Computed values

formula	system	theory	result
gaseous [HfH4]2	-	PBE0-D3(BJ)	r_min(Hf–H), centre to ligand 1.841 Å; longest center-to-ligand Hf-H distance 2.065 Å; intrinsic atomic orbital partial charge on the central hafnium 1.11 e; net atomic charge of the central hafnium atom by Bader partitioning 2.21 e; d(M···M), M = central atom 3.030 Å
gaseous HfH3Cl⁺	doublet, rearranged, cation of: chlorotrihydridohafnium	ωB97X-D3(BJ)	closest Hf-H distance 1.800 Å; d(Hf–Cl) 2.240 Å
gaseous HfH4⁺	doublet, rearranged, cation of: hafnium tetrahydride	ωB97X-D3(BJ)	closest Hf-H distance 1.799 Å
gaseous HfH(vinyl)3⁻	doublet, rearranged, anion of: hydridotrivinylhafnium	ωB97X-D3(BJ)	closest Hf-H distance 1.935 Å; closest Hf-C distance 2.178 Å